According to r²SCAN with hybrid band edges, amorphous Zr0.8Ca0.2O1.8 on GaN (remark: a learned potential made the glass) has a valence band offset (GaN relative to Zr0.8Ca0.2O1.8) of 1.14 eV.
At the r²SCAN+rVV10 with HSE06 band edges level, monoclinic SrBiO3(011)/4H SiC(10-10) shows a valence band offset (SrBiO3 relative to SiC) of 0.618 eV and a conduction band offset (SrBiO3 relative to SiC) of -1.43 eV.